Computed values

| Compound | System | Theory | Remark | Isotropic ⁶⁷Zn hyperfine coupling constant [MHz] | Smallest-magnitude ⁶⁷Zn A-tensor principal component [MHz] | ⁶⁷Zn HFC tensor principal value of intermediate magnitude [MHz] | ⁶⁷Zn hyperfine coupling Azz (largest-magnitude principal value) [MHz] |
|---|---|---|---|---|---|---|---|
| amorphous InGaZnO4 of low density (4.75 g/cm³) | Zn atom (neighbours O at 1.87, 1.95 and 1.97 Å; nearest metal In at 2.98 Å; 2.03 Å from the defect) at an O vacancy (charge +1; the missing O was bonded to 1 In, 1 Ga and 1 Zn; nearest metals In at 1.8 Å, Zn at 2.0 Å, Ga at 2.8 Å, In at 3.6 Å and Zn at 4.0 Å) | LAK on r2SCAN geometries | not checked against measurements; a learned potential made the glass; the isotropic part lacks core polarization; this form is never the stable one in HSE06 | 21.1 | 13.0 | 16.0 | 34.3 |